First-principles data

| compound | symmetry | case | functional | result |
|---|---|---|---|---|
| In3Sn | C2/m | (100) surface | RPBE | work function 3.73 eV |
| Cu(IO3)2 | No. 4 | - | r²SCAN+U+rVV10 | bulk modulus 43 GPa |
| Sb4(BO4)(PO4)3(11-1) slab | No. 8 | - | r²SCAN+rVV10 | surface energy 0.28 J/m2 |
| InGeSe3 | No. 162 | iron interstitial | the study of a defect (r²SCAN+rVV10, against HSE06's band edges) | defect's formation energy in mid-gap, under the growth that favours it 0.44 eV; interstitial's formation energy in mid-gap, from its element 0.28 eV |